DFT results

Compound	Space group	Functional	Remark	Result
TiTa2Mn	P4/mmm	HSE06	-	B0 195 GPa
tetragonal Ta2Se	P4/nmm	HSE06+D3(BJ)	-	heat of formation -0.59 eV atom⁻¹
tetragonal Hf2WIn	P4/mmm	r²SCAN	without LO-TO splitting	highest-frequency Γ mode without LO–TO splitting 173 cm^-1
tetragonal AlNi2	I4/mmm	LDA	-	average DOS within approximately ±0.2 eV of the Fermi level 0.628 states/eV per atom; average Fermi velocity 3.845 10⁵ m/s